Computed values

Mg3CdZn2O6 (Cm) by SevenNet-0 (machine-learned potential) -> polycrystalline shear modulus in the Voigt-Reuss-Hill approximation 37.48 GPa, E_Hill 101.4 GPa, ν (Hill average) 0.353, aggregate compressional wave velocity V_P 6.140 km s⁻¹, polycrystalline shear wave velocity 2.926 km s⁻¹, θ_D from elastic constants 416.4 K
Ga2SeS (No. 186) by PBE+D3(BJ) -> polycrystalline shear modulus in the Voigt-Reuss-Hill approximation 20.23 GPa, E_Hill 50.19 GPa, c11 99.91 GPa, c12 25.00 GPa, c13 9.53 GPa